Relaxed structures from a DFT study of the ligand transfer F* + SiCl2(CH3)2 → Cl* + SiFCl(CH3)2, which hands Cl to a top Ga atom (originally bonded to 6 F) on GaF3(01-12) at its sixfold site

They can include metastable forms and reference structures, such as a clean host or a free molecule. Learned potentials proposed many of the starting structures, and made any amorphous part.

A slab (C2Cl2F144Ga48H6Si), relaxed in r2SCAN+rVV10 with the first 56 atoms held:
203
Lattice="14.2072 0 0 0.9766 14.1736 0 0 0 27.5" pbc="T T F"
F 6.819 0.623 6
F 13.922 0.623 6
F 3.511 4.167 6.001
F 10.614 4.166 6
F 7.306 7.71 6
F 14.411 7.71 6
F 3.999 11.253 6
F 11.103 11.253 6
F 2.131 0.551 7.268
F 9.235 0.551 7.268
F 4.355 1.89 7.332
F 11.459 1.89 7.331
F 5.927 4.095 7.269
F 13.031 4.095 7.268
F 1.047 5.433 7.332
F 8.151 5.433 7.331
F 2.62 7.638 7.269
F 9.723 7.638 7.268
F 4.843 8.977 7.332
F 11.947 8.977 7.331
F 6.415 11.182 7.269
F 13.519 11.181 7.269
F 1.536 12.52 7.332
F 8.639 12.52 7.331
Ga 0.254 0.226 7.605
Ga 7.357 0.226 7.605
Ga 4.05 3.77 7.606
Ga 11.153 3.77 7.605
Ga 0.742 7.313 7.606
Ga 7.846 7.313 7.605
Ga 4.538 10.857 7.605
Ga 11.642 10.857 7.605
Ga 3.792 0.278 8.02
Ga 10.896 0.278 8.02
Ga 0.484 3.821 8.02
Ga 7.588 3.821 8.02
Ga 4.28 7.365 8.02
Ga 11.384 7.365 8.02
Ga 0.973 10.908 8.02
Ga 8.076 10.908 8.02
F 7.137 2.047 8.249
F 14.241 2.047 8.249
F 2.252 3.317 8.225
F 9.355 3.317 8.225
F 3.829 5.591 8.25
F 10.933 5.591 8.249
F 6.048 6.86 8.226
F 13.151 6.86 8.225
F 7.626 9.134 8.249
F 14.729 9.134 8.25
F 2.74 10.403 8.225
F 9.844 10.403 8.225
F 4.318 12.678 8.249
F 11.421 12.678 8.249
F 6.536 13.947 8.225
F 13.639 13.947 8.225
F 4.573 3.44 9.46
F 11.675 3.448 9.466
F 1.263 6.987 9.462
F 8.369 6.988 9.465
F 12.171 10.533 9.46
F 5.029 10.564 9.508
F 1.752 14.077 9.465
F 8.86 14.078 9.463
F 3.414 0.867 9.712
F 10.523 0.882 9.709
F 7.216 4.422 9.71
F 14.315 4.422 9.709
F 3.907 7.961 9.71
F 11.01 7.966 9.71
F 7.708 11.51 9.708
F 14.824 11.519 9.71
F 5.769 0.884 10.848
F 10.059 11.518 10.845
F 12.872 0.889 10.856
F 1.011 2.244 10.87
F 8.119 2.244 10.871
F 2.459 4.428 10.852
F 9.567 4.43 10.861
F 4.812 5.777 10.86
F 11.914 5.788 10.875
F 6.26 7.964 10.86
F 13.361 7.971 10.855
F 1.503 9.33 10.868
F 8.623 9.322 10.868
F 2.965 11.527 10.936
F 5.295 12.86 10.934
F 12.406 12.877 10.868
Ga 0.468 0.467 11.215
Ga 7.571 0.466 11.215
Ga 4.265 4.006 11.209
Ga 11.369 4.012 11.218
Ga 0.959 7.554 11.212
Ga 8.064 7.554 11.218
Ga 11.86 11.1 11.209
Ga 4.764 11.085 11.316
Ga 4.025 0.47 11.476
Ga 11.13 0.475 11.478
Ga 0.718 4.017 11.477
Ga 7.823 4.015 11.479
Ga 4.516 7.546 11.476
Ga 11.618 7.562 11.477
Ga 1.21 11.105 11.476
Ga 8.319 11.098 11.472
F 2.212 0.061 11.837
F 9.323 0.057 11.826
F 3.728 2.302 11.827
F 10.837 2.303 11.841
F 6.013 3.594 11.825
F 13.116 3.598 11.829
F 0.422 5.844 11.837
F 7.534 5.843 11.841
F 2.703 7.123 11.817
F 9.812 7.139 11.831
F 11.329 9.391 11.837
F 6.532 10.644 11.825
F 13.607 10.682 11.814
F 0.906 12.935 11.843
F 8.023 12.928 11.832
F 4.213 9.357 11.855
F 0.089 1.114 12.98
F 7.214 1.113 12.98
F 3.892 4.642 12.975
F 11.005 4.649 12.99
F 0.581 8.187 12.978
F 7.696 8.188 12.992
F 11.493 11.741 12.973
F 4.484 11.629 13.124
F 11.665 0.136 13.237
F 4.588 0.161 13.219
F 1.251 3.672 13.234
F 8.369 3.68 13.235
F 5.059 7.171 13.225
F 12.152 7.221 13.235
F 1.733 10.749 13.229
F 8.878 10.75 13.219
F 2.474 1.068 14.436
F 4.88 2.442 14.446
F 6.28 4.571 14.44
F 2.957 8.101 14.413
F 13.863 11.671 14.403
F 9.164 13.078 14.413
F 9.589 1.031 14.479
F 11.957 2.442 14.481
F 13.379 4.565 14.468
F 1.551 5.975 14.47
F 8.644 5.991 14.493
F 10.067 8.11 14.468
F 5.323 9.467 14.467
F 12.472 9.525 14.467
F 6.805 11.655 14.463
F 2.029 13.083 14.496
Ga 0.68 0.711 14.66
Ga 7.783 0.689 14.668
Ga 4.477 4.229 14.658
Ga 11.575 4.241 14.679
Ga 1.162 7.774 14.663
Ga 8.259 7.793 14.686
Ga 12.07 11.323 14.657
Ga 5.021 11.271 14.921
Ga 4.285 0.692 15.061
Ga 11.39 0.674 15.099
Ga 0.979 4.218 15.094
Ga 8.073 4.219 15.093
Ga 4.757 7.741 15.069
Ga 11.875 7.767 15.091
Ga 1.434 11.307 15.057
Ga 8.59 11.324 15.066
F 10.439 10.847 15.34
F 6.142 0.231 15.363
F 13.247 0.245 15.366
F 0.512 2.373 15.445
F 7.618 2.366 15.425
F 2.833 3.768 15.355
F 9.93 3.792 15.376
F 4.312 5.888 15.422
F 11.418 5.917 15.436
F 6.619 7.34 15.396
F 13.728 7.316 15.363
F 0.993 9.443 15.431
F 8.115 9.473 15.441
F 3.245 10.871 15.385
F 11.915 12.992 15.432
F 4.732 13.074 15.357
F 11.073 1.228 16.718
F 3.971 1.281 16.677
F 0.647 4.782 16.708
F 7.709 4.763 16.706
F 4.302 8.192 16.695
F 11.54 8.338 16.701
F 1.022 11.826 16.68
F 8.395 11.942 16.685
Cl 5.67 10.885 17.188
H 2.888 13.003 17.435
H 2.363 9.932 17.823
H 4.32 13.758 18.189
C 3.521 13.029 18.322
C 2.952 9.966 18.739
Si 4.153 11.348 18.686
H 3.455 9.01 18.875
H 2.896 13.342 19.163
H 2.273 10.14 19.577
Cl 5.324 11.352 20.355

A slab (C2Cl2F144Ga48H6Si), relaxed in r2SCAN+rVV10 with the first 56 atoms held:
203
Lattice="14.2072 0 0 0.9766 14.1736 0 0 0 27.5" pbc="T T F"
F 6.819 0.623 6
F 13.922 0.623 6
F 3.511 4.167 6.001
F 10.614 4.166 6
F 7.306 7.71 6
F 14.411 7.71 6
F 3.999 11.253 6
F 11.103 11.253 6
F 2.131 0.551 7.268
F 9.235 0.551 7.268
F 4.355 1.89 7.332
F 11.459 1.89 7.331
F 5.927 4.095 7.269
F 13.031 4.095 7.268
F 1.047 5.433 7.332
F 8.151 5.433 7.331
F 2.62 7.638 7.269
F 9.723 7.638 7.268
F 4.843 8.977 7.332
F 11.947 8.977 7.331
F 6.415 11.182 7.269
F 13.519 11.181 7.269
F 1.536 12.52 7.332
F 8.639 12.52 7.331
Ga 0.254 0.226 7.605
Ga 7.357 0.226 7.605
Ga 4.05 3.77 7.606
Ga 11.153 3.77 7.605
Ga 0.742 7.313 7.606
Ga 7.846 7.313 7.605
Ga 4.538 10.857 7.605
Ga 11.642 10.857 7.605
Ga 3.792 0.278 8.02
Ga 10.896 0.278 8.02
Ga 0.484 3.821 8.02
Ga 7.588 3.821 8.02
Ga 4.28 7.365 8.02
Ga 11.384 7.365 8.02
Ga 0.973 10.908 8.02
Ga 8.076 10.908 8.02
F 7.137 2.047 8.249
F 14.241 2.047 8.249
F 2.252 3.317 8.225
F 9.355 3.317 8.225
F 3.829 5.591 8.25
F 10.933 5.591 8.249
F 6.048 6.86 8.226
F 13.151 6.86 8.225
F 7.626 9.134 8.249
F 14.729 9.134 8.25
F 2.74 10.403 8.225
F 9.844 10.403 8.225
F 4.318 12.678 8.249
F 11.421 12.678 8.249
F 6.536 13.947 8.225
F 13.639 13.947 8.225
F 4.574 3.438 9.459
F 11.675 3.448 9.467
F 1.262 6.988 9.463
F 8.368 6.988 9.466
F 12.17 10.533 9.46
F 5.029 10.564 9.508
F 1.752 14.077 9.465
F 8.86 14.077 9.461
F 3.411 0.87 9.71
F 10.521 0.883 9.709
F 7.217 4.423 9.71
F 14.314 4.421 9.71
F 3.909 7.962 9.71
F 11.01 7.965 9.71
F 7.708 11.51 9.708
F 14.827 11.515 9.712
F 5.768 0.883 10.844
F 10.06 11.519 10.846
F 12.87 0.89 10.855
F 1.011 2.243 10.873
F 8.118 2.244 10.87
F 2.459 4.424 10.851
F 9.567 4.43 10.862
F 4.814 5.777 10.858
F 11.914 5.787 10.876
F 6.261 7.964 10.861
F 13.36 7.97 10.856
F 1.504 9.329 10.872
F 8.623 9.322 10.868
F 2.966 11.527 10.941
F 5.295 12.861 10.928
F 12.404 12.877 10.867
Ga 0.466 0.466 11.215
Ga 7.57 0.466 11.211
Ga 4.265 4.006 11.206
Ga 11.37 4.012 11.219
Ga 0.959 7.554 11.214
Ga 8.064 7.555 11.22
Ga 11.86 11.099 11.209
Ga 4.765 11.085 11.316
Ga 4.023 0.469 11.471
Ga 11.129 0.474 11.477
Ga 0.718 4.016 11.478
Ga 7.823 4.016 11.479
Ga 4.517 7.547 11.476
Ga 11.618 7.562 11.478
Ga 1.21 11.103 11.482
Ga 8.321 11.099 11.472
F 2.211 0.061 11.835
F 9.32 0.057 11.825
F 3.732 2.3 11.829
F 10.837 2.303 11.841
F 6.014 3.594 11.824
F 13.117 3.597 11.832
F 0.424 5.842 11.837
F 7.534 5.843 11.842
F 2.704 7.119 11.812
F 9.812 7.138 11.831
F 11.328 9.39 11.837
F 6.534 10.644 11.824
F 13.605 10.681 11.815
F 0.904 12.936 11.842
F 8.022 12.929 11.831
F 4.215 9.358 11.858
F 0.087 1.113 12.981
F 7.202 1.115 12.976
F 3.89 4.642 12.971
F 11.008 4.647 12.993
F 0.579 8.18 12.981
F 7.696 8.19 12.994
F 11.495 11.741 12.974
F 4.496 11.641 13.124
F 11.669 0.136 13.234
F 4.585 0.154 13.216
F 1.25 3.675 13.237
F 8.37 3.679 13.235
F 5.063 7.171 13.223
F 12.149 7.219 13.236
F 1.726 10.75 13.234
F 8.879 10.751 13.219
F 9.587 1.036 14.448
F 2.47 1.054 14.432
F 4.881 2.441 14.445
F 6.282 4.567 14.435
F 2.955 8.103 14.381
F 13.865 11.668 14.419
F 9.16 13.082 14.409
F 11.958 2.442 14.489
F 13.383 4.563 14.483
F 1.554 5.974 14.489
F 8.638 5.993 14.498
F 10.063 8.107 14.472
F 5.337 9.468 14.471
F 12.468 9.522 14.466
F 6.812 11.666 14.458
F 2.026 13.08 14.494
Ga 0.669 0.7 14.662
Ga 7.785 0.693 14.657
Ga 4.479 4.232 14.651
Ga 11.577 4.241 14.683
Ga 1.166 7.777 14.668
Ga 8.255 7.796 14.69
Ga 12.074 11.321 14.658
Ga 5.03 11.273 14.919
Ga 4.278 0.699 15.044
Ga 11.379 0.672 15.094
Ga 0.984 4.213 15.1
Ga 8.074 4.22 15.092
Ga 4.745 7.743 15.066
Ga 11.875 7.767 15.093
Ga 1.445 11.299 15.078
Ga 8.59 11.326 15.066
F 2.84 3.757 15.347
F 10.438 10.85 15.339
F 6.141 0.244 15.365
F 13.234 0.25 15.373
F 0.517 2.363 15.443
F 7.623 2.363 15.426
F 9.93 3.794 15.378
F 4.313 5.885 15.417
F 11.418 5.915 15.44
F 6.614 7.349 15.402
F 13.728 7.314 15.362
F 0.992 9.442 15.433
F 8.118 9.48 15.445
F 3.256 10.869 15.359
F 11.905 12.993 15.427
F 4.762 13.071 15.391
F 11.018 1.221 16.707
F 3.954 1.261 16.673
F 0.668 4.75 16.725
F 7.702 4.753 16.707
F 4.258 8.183 16.68
F 11.535 8.336 16.702
F 1.032 11.84 16.689
F 8.405 11.972 16.681
Cl 5.631 10.765 17.179
H 3.559 13.637 17.598
H 6.594 14.076 17.875
H 2.799 12.145 18.211
C 3.534 12.922 18.421
Si 5.214 12.253 18.719
H 7.572 12.904 18.788
C 6.618 13.428 18.752
H 3.221 13.46 19.32
H 6.516 14.055 19.641
Cl 5.24 11.048 20.364

A slab (C2Cl2F144Ga48H6Si), relaxed in r2SCAN+rVV10 with the first 56 atoms held:
203
Lattice="14.2072 0 0 0.9766 14.1736 0 0 0 27.5" pbc="T T F"
F 6.819 0.623 6
F 13.922 0.623 6
F 3.511 4.167 6.001
F 10.614 4.166 6
F 7.306 7.71 6
F 14.411 7.71 6
F 3.999 11.253 6
F 11.103 11.253 6
F 2.131 0.551 7.268
F 9.235 0.551 7.268
F 4.355 1.89 7.332
F 11.459 1.89 7.331
F 5.927 4.095 7.269
F 13.031 4.095 7.268
F 1.047 5.433 7.332
F 8.151 5.433 7.331
F 2.62 7.638 7.269
F 9.723 7.638 7.268
F 4.843 8.977 7.332
F 11.947 8.977 7.331
F 6.415 11.182 7.269
F 13.519 11.181 7.269
F 1.536 12.52 7.332
F 8.639 12.52 7.331
Ga 0.254 0.226 7.605
Ga 7.357 0.226 7.605
Ga 4.05 3.77 7.606
Ga 11.153 3.77 7.605
Ga 0.742 7.313 7.606
Ga 7.846 7.313 7.605
Ga 4.538 10.857 7.605
Ga 11.642 10.857 7.605
Ga 3.792 0.278 8.02
Ga 10.896 0.278 8.02
Ga 0.484 3.821 8.02
Ga 7.588 3.821 8.02
Ga 4.28 7.365 8.02
Ga 11.384 7.365 8.02
Ga 0.973 10.908 8.02
Ga 8.076 10.908 8.02
F 7.137 2.047 8.249
F 14.241 2.047 8.249
F 2.252 3.317 8.225
F 9.355 3.317 8.225
F 3.829 5.591 8.25
F 10.933 5.591 8.249
F 6.048 6.86 8.226
F 13.151 6.86 8.225
F 7.626 9.134 8.249
F 14.729 9.134 8.25
F 2.74 10.403 8.225
F 9.844 10.403 8.225
F 4.318 12.678 8.249
F 11.421 12.678 8.249
F 6.536 13.947 8.225
F 13.639 13.947 8.225
F 4.574 3.444 9.464
F 11.676 3.444 9.463
F 1.242 7.011 9.495
F 8.373 6.987 9.459
F 5.061 10.535 9.464
F 12.163 10.535 9.466
F 1.752 14.073 9.463
F 8.856 14.078 9.466
F 3.42 0.878 9.711
F 10.521 0.88 9.71
F 7.217 4.422 9.71
F 14.317 4.417 9.71
F 3.916 7.958 9.714
F 11.023 7.975 9.708
F 7.702 11.513 9.708
F 14.806 11.499 9.714
F 5.77 0.885 10.861
F 12.871 0.887 10.858
F 1.015 2.235 10.864
F 8.119 2.242 10.874
F 2.465 4.42 10.86
F 9.568 4.428 10.857
F 4.826 5.779 10.876
F 11.915 5.786 10.864
F 6.261 7.971 10.854
F 13.375 7.982 10.915
F 1.501 9.321 10.918
F 8.608 9.333 10.861
F 2.948 11.516 10.857
F 10.051 11.52 10.856
F 5.299 12.872 10.873
F 12.4 12.875 10.872
Ga 0.469 0.463 11.214
Ga 7.573 0.467 11.219
Ga 4.27 4.009 11.216
Ga 11.373 4.011 11.213
Ga 8.063 7.555 11.206
Ga 4.751 11.095 11.217
Ga 11.855 11.098 11.217
Ga 0.968 7.545 11.288
Ga 4.027 0.47 11.48
Ga 11.13 0.474 11.478
Ga 0.721 4.006 11.474
Ga 7.825 4.017 11.478
Ga 4.523 7.554 11.489
Ga 11.621 7.562 11.472
Ga 1.205 11.099 11.483
Ga 8.31 11.103 11.475
F 2.218 0.052 11.827
F 9.321 0.055 11.83
F 3.738 2.299 11.841
F 10.836 2.303 11.837
F 6.018 3.591 11.828
F 13.117 3.589 11.828
F 0.419 5.82 11.848
F 7.535 5.845 11.839
F 2.728 7.107 11.828
F 9.81 7.136 11.81
F 4.222 9.386 11.834
F 11.316 9.391 11.838
F 6.502 10.683 11.823
F 13.599 10.689 11.834
F 0.909 12.932 11.833
F 8.018 12.931 11.84
F 0.1 1.1 12.983
F 7.207 1.104 12.989
F 3.898 4.642 12.988
F 11.007 4.648 12.984
F 7.701 8.2 12.968
F 4.392 11.741 12.985
F 11.477 11.744 12.982
F 0.677 8.115 13.087
F 4.572 0.132 13.237
F 11.663 0.132 13.236
F 1.255 3.631 13.227
F 8.372 3.674 13.232
F 5.054 7.213 13.244
F 12.148 7.204 13.22
F 1.753 10.783 13.231
F 8.846 10.76 13.233
F 2.484 1.023 14.445
F 6.284 4.567 14.435
F 1.533 5.925 14.442
F 10.075 8.133 14.393
F 5.345 9.525 14.416
F 13.856 11.685 14.44
F 9.579 1.021 14.466
F 4.867 2.439 14.484
F 11.952 2.438 14.467
F 13.378 4.55 14.495
F 8.696 5.977 14.467
F 3.006 8.099 14.505
F 12.442 9.538 14.466
F 6.763 11.648 14.462
F 2.046 13.07 14.467
F 9.134 13.069 14.472
Ga 8.287 7.777 14.646
Ga 0.68 0.685 14.667
Ga 7.777 0.694 14.679
Ga 4.484 4.24 14.671
Ga 11.569 4.236 14.673
Ga 4.958 11.317 14.674
Ga 12.062 11.335 14.666
Ga 1.207 7.727 14.853
Ga 4.279 0.673 15.094
Ga 11.385 0.675 15.095
Ga 0.989 4.197 15.073
Ga 8.081 4.225 15.085
Ga 4.791 7.779 15.128
Ga 11.856 7.771 15.056
Ga 1.448 11.309 15.086
Ga 8.564 11.299 15.091
F 6.652 7.277 15.302
F 13.664 7.309 15.348
F 6.136 0.245 15.382
F 13.24 0.242 15.364
F 0.527 2.353 15.435
F 7.622 2.375 15.43
F 2.846 3.776 15.377
F 9.93 3.778 15.38
F 11.398 5.912 15.426
F 8.115 9.44 15.43
F 0.952 9.497 15.389
F 3.311 10.873 15.363
F 10.42 10.875 15.366
F 4.806 12.995 15.434
F 11.897 13.004 15.44
F 4.328 5.907 15.452
F 3.918 1.238 16.701
F 11.046 1.248 16.704
F 0.663 4.694 16.723
F 7.711 4.797 16.689
F 1.661 7.308 16.735
F 11.452 8.331 16.663
F 1.107 11.897 16.691
F 8.226 11.865 16.702
Cl 4.637 8.492 17.145
H 13.066 7.641 18.089
H 13.474 5.909 18.151
Si 1.272 7.28 18.382
C 13.701 6.892 18.563
H 2.324 5.115 18.707
H 3.51 6.434 18.849
Cl 1.601 9.212 18.939
C 2.496 6.121 19.097
H 13.464 6.887 19.631
H 2.4 6.096 20.184

A slab (ClF143Ga48), relaxed in r2SCAN+rVV10 with the first 56 atoms held:
192
Lattice="14.2072 0 0 0.9766 14.1736 0 0 0 27.5" pbc="T T F"
F 6.819 0.623 6
F 13.922 0.623 6
F 3.511 4.167 6.001
F 10.614 4.166 6
F 7.306 7.71 6
F 14.411 7.71 6
F 3.999 11.253 6
F 11.103 11.253 6
F 2.131 0.551 7.268
F 9.235 0.551 7.268
F 4.355 1.89 7.332
F 11.459 1.89 7.331
F 5.927 4.095 7.269
F 13.031 4.095 7.268
F 1.047 5.433 7.332
F 8.151 5.433 7.331
F 2.62 7.638 7.269
F 9.723 7.638 7.268
F 4.843 8.977 7.332
F 11.947 8.977 7.331
F 6.415 11.182 7.269
F 13.519 11.181 7.269
F 1.536 12.52 7.332
F 8.639 12.52 7.331
Ga 0.254 0.226 7.605
Ga 7.357 0.226 7.605
Ga 4.05 3.77 7.606
Ga 11.153 3.77 7.605
Ga 0.742 7.313 7.606
Ga 7.846 7.313 7.605
Ga 4.538 10.857 7.605
Ga 11.642 10.857 7.605
Ga 3.792 0.278 8.02
Ga 10.896 0.278 8.02
Ga 0.484 3.821 8.02
Ga 7.588 3.821 8.02
Ga 4.28 7.365 8.02
Ga 11.384 7.365 8.02
Ga 0.973 10.908 8.02
Ga 8.076 10.908 8.02
F 7.137 2.047 8.249
F 14.241 2.047 8.249
F 2.252 3.317 8.225
F 9.355 3.317 8.225
F 3.829 5.591 8.25
F 10.933 5.591 8.249
F 6.048 6.86 8.226
F 13.151 6.86 8.225
F 7.626 9.134 8.249
F 14.729 9.134 8.25
F 2.74 10.403 8.225
F 9.844 10.403 8.225
F 4.318 12.678 8.249
F 11.421 12.678 8.249
F 6.536 13.947 8.225
F 13.639 13.947 8.225
F 4.573 3.447 9.465
F 11.674 3.447 9.466
F 1.264 6.99 9.466
F 8.367 6.99 9.466
F 5.06 10.534 9.466
F 12.163 10.534 9.465
F 1.752 14.077 9.466
F 8.856 14.077 9.465
F 3.421 0.877 9.711
F 10.526 0.877 9.711
F 7.219 4.42 9.711
F 14.32 4.42 9.711
F 3.917 7.957 9.717
F 11.014 7.963 9.711
F 7.705 11.507 9.711
F 14.809 11.509 9.71
F 5.771 0.883 10.861
F 12.875 0.885 10.862
F 1.016 2.24 10.875
F 8.121 2.24 10.874
F 2.463 4.427 10.858
F 9.568 4.427 10.863
F 4.815 5.784 10.883
F 11.916 5.783 10.876
F 6.26 7.971 10.869
F 13.364 7.971 10.862
F 1.504 9.328 10.874
F 8.608 9.328 10.873
F 2.951 11.516 10.862
F 10.055 11.514 10.86
F 5.3 12.871 10.873
F 12.404 12.871 10.875
Ga 0.471 0.465 11.22
Ga 7.575 0.465 11.219
Ga 4.268 4.009 11.218
Ga 11.371 4.008 11.221
Ga 0.961 7.552 11.219
Ga 8.064 7.551 11.22
Ga 4.755 11.095 11.219
Ga 11.858 11.095 11.218
Ga 4.028 0.469 11.481
Ga 11.132 0.47 11.482
Ga 0.721 4.014 11.48
Ga 7.825 4.013 11.482
Ga 4.519 7.556 11.498
Ga 11.621 7.557 11.481
Ga 1.208 11.101 11.479
Ga 8.312 11.1 11.481
F 2.219 0.049 11.827
F 9.323 0.048 11.825
F 3.734 2.298 11.837
F 10.839 2.298 11.841
F 6.016 3.59 11.825
F 13.12 3.592 11.827
F 0.427 5.842 11.839
F 7.532 5.841 11.841
F 2.707 7.134 11.828
F 9.813 7.135 11.826
F 4.22 9.388 11.84
F 11.326 9.385 11.838
F 6.504 10.68 11.828
F 13.607 10.678 11.823
F 0.914 12.929 11.839
F 8.019 12.928 11.839
F 0.106 1.1 12.99
F 7.209 1.098 12.988
F 3.898 4.639 12.985
F 11.008 4.641 12.992
F 0.595 8.184 12.989
F 7.705 8.189 12.988
F 4.394 11.733 12.989
F 11.491 11.729 12.987
F 4.565 0.124 13.235
F 11.674 0.13 13.236
F 1.258 3.671 13.235
F 8.367 3.669 13.235
F 12.159 7.213 13.236
F 1.746 10.759 13.233
F 8.851 10.758 13.236
F 5.048 7.229 13.256
F 9.584 1.017 14.439
F 6.279 4.553 14.442
F 2.971 8.106 14.444
F 13.866 11.65 14.438
F 2.478 1.011 14.457
F 4.863 2.428 14.461
F 11.96 2.435 14.491
F 13.38 4.56 14.454
F 1.556 5.976 14.477
F 8.66 5.975 14.475
F 10.075 8.102 14.458
F 5.338 9.522 14.481
F 12.457 9.52 14.464
F 6.766 11.645 14.46
F 2.03 13.066 14.48
F 9.145 13.062 14.472
Ga 0.674 0.69 14.682
Ga 7.784 0.686 14.678
Ga 4.477 4.223 14.671
Ga 11.578 4.234 14.684
Ga 1.17 7.773 14.679
Ga 8.274 7.773 14.677
Ga 4.963 11.324 14.68
Ga 12.067 11.314 14.675
Ga 4.284 0.672 15.096
Ga 11.379 0.667 15.097
Ga 0.977 4.214 15.095
Ga 8.076 4.213 15.094
Ga 4.76 7.767 15.149
Ga 11.879 7.76 15.096
Ga 1.452 11.302 15.092
Ga 8.57 11.299 15.097
F 6.139 0.235 15.369
F 13.235 0.242 15.377
F 0.518 2.364 15.435
F 7.628 2.36 15.434
F 2.83 3.77 15.362
F 9.932 3.785 15.375
F 4.315 5.894 15.424
F 11.424 5.91 15.44
F 6.627 7.314 15.358
F 13.733 7.319 15.37
F 1.008 9.449 15.431
F 8.11 9.448 15.435
F 3.308 10.884 15.359
F 10.423 10.858 15.366
F 4.808 12.997 15.442
F 11.907 12.987 15.431
F 10.997 1.214 16.703
F 3.937 1.253 16.697
F 0.621 4.774 16.702
F 7.706 4.778 16.697
F 11.535 8.344 16.697
F 1.083 11.852 16.7
F 8.232 11.873 16.703
Cl 4.341 8.393 17.147
